First-principles data

Crystal  Space group  Case  Functional  Work function Φ [eV]  experimental value
AgBiS2(11-20) surface  R-3m, no. 166  6.0 Å film  DFT-PBE  4.45  -
Hf2NiRu(110) surface  P4/mmm, no. 123  9.1 Å film  RPBE  4.01  -
α-Si2Sr(001) surface  -  8.2 Å film  DFT-r2SCAN  3.58  -
Mo3W(0001) surface  R-3m, no. 166  5.4 Å film  rSCAN  4.17  -
Hf2Se6Ti  C2/m, no. 12  isolated sheet, 2 layers  rev-vdW-DF2  5.51  -
CoFe3NiPd(010) surface  Cm, no. 8  3.6 Å film  DFT-r2SCAN  4.55  -
CoFe2Ni(110) surface  Pmmm, no. 47  8.2 Å film  DFT-PBEsol  4.78  -
Si4TaW(100) surface  Cmmm, no. 65  6.9 Å film  DFT-PBEsol  4.32  -
As2GaIn2N(100) surface  I-4m2, no. 119  6.0 Å film  PBE+D3(BJ)  4.45  -
Ba2Ca5(100) surface  C2/m, no. 12  19.7 Å film  DFT-PBEsol  2.64  -
P2Zr(010) surface  Pnma, no. 62  7.0 Å film  RPBE  4.16  -
dhcp Al(0001) surface  P63/mmc, no. 194  11.8 Å film  DFT-PBE  4.04  Al (phase not stated): work function = 4.3 eV (typical value, very clean surface)
CrB-type CaSi(001) surface  Cmcm, no. 63  15.6 Å film  DFT-PBE  3.22  -
HNi2(11-20) surface  R-3m, no. 166  3.8 Å film  DFT-PBE  4.33  -
TiSSe  P3m1  sheet, 2 layers  PBE+D3(BJ)  5.54  -
AuCa6Mg(100) surface  C2/m, no. 12  17.7 Å film  DFT-PBEsol  1.55  -